DFT results

a bilayer of MoSSe (Se-Mo-S from the bottom) on MoSSe (S-Mo-Se from the bottom) midway between AbA BcB and AbA CaC stacking, sites lettered from the bottom, anions in capitals, doped by two symmetric gates, carriers at 300 K, atoms held fixed by rev-vdW-DF2 (remark: not checked against measurements) => change in electronic free energy on switching from AbA BcB stacking at a fixed doping of 3×10¹³ holes per square centimetre 15.66 meV per unit cell, change in electronic free energy on switching from AbA BcB stacking at a fixed doping of 1×10¹³ holes per square centimetre 15.39 meV per unit cell, change in electronic free energy on switching from AbA BcB stacking at a fixed doping of 0.3×10¹³ holes per square centimetre 15.23 meV per unit cell, electronic free energy relative to AbA BcB stacking with no carriers 15.16 meV per unit cell, F_el − F_el(AbA BcB) at 0.3×10¹³ electrons per cm² 15.16 meV per unit cell, F_el − F_el(AbA BcB) at 1×10¹³ electrons per cm² 15.15 meV per unit cell